Simulation summary

Calculations on an O atom (bonded to 3 In and 1 Zn; to 4 In without the defect; 3.52 Å from the defect) at an O vacancy (charge +2; the missing O was bonded to 2 In and 2 Zn; nearest metals Zn at 2.0 Å, In at 2.2 Å, In at 2.5 Å, Zn at 2.6 Å and Ga at 3.1 Å) in amorphous InGaZnO4 (a-InGaZnO4) with LAK on r²SCAN geometries (remark: such values missed their lab check; a learned potential made the glass; includes a lasting rearrangement of the glass; the sign means little, as η is near 1) yield a ¹⁷O quadrupole coupling constant (C_Q) of 2.18 MHz.